## F/Si(100) at a coverage of 6.8 nm⁻² (substrate initially bare with p(2×2) buckled dimers), recoil ejection of SiF from the surface, 1.18 nm² cell, 0 K, one simulation of a 8.498 eV kick along the outward normal to the whole SiF unit, which is anchored by 3 Si-Si bonds and whose Si sits 1.51 Å below the top atom
r2SCAN molecular dynamics results
magnetisation integrated within the SiF group's atomic spheres at t = 9 fs: 0.00 μ_B
magnetisation integrated within the SiF group's atomic spheres at t = 18.84 fs: 0.00 μ_B
magnetisation integrated within the SiF group's atomic spheres at t = 30.67 fs: 0.17 μ_B
magnetisation integrated within the SiF group's atomic spheres at t = 45.37 fs: 0.13 μ_B
magnetisation integrated within the SiF group's atomic spheres at t = 61.06 fs: 0.00 μ_B
magnetisation integrated within the SiF group's atomic spheres at t = 80.8 fs: 0.00 μ_B

## Si0.5Ge0.5(100)-(2×1), with one H on each dimer atom, then modified (H replaced by F: 1.6 per nm²), recoil ejection of SiF from the surface, 7.469 eV center-of-mass recoil of SiF along the outward normal, with its Si atom 1.53 Å below the highest atom and 3 Si-Ge bonds to the substrate, cell area 1.22 nm², T = 0 K, one trajectory
r2SCAN molecular dynamics results
magnetisation integrated within the SiF group's atomic spheres at t = 10.3 fs: 0.00 μ_B
magnetisation integrated within the SiF group's atomic spheres at t = 20.8 fs: 0.00 μ_B
magnetisation integrated within the SiF group's atomic spheres at t = 32.8 fs: 0.00 μ_B
magnetisation integrated within the SiF group's atomic spheres at t = 49.3 fs: 0.00 μ_B
magnetisation integrated within the SiF group's atomic spheres at t = 65.8 fs: 0.00 μ_B
magnetisation integrated within the SiF group's atomic spheres at t = 86.8 fs: 0.00 μ_B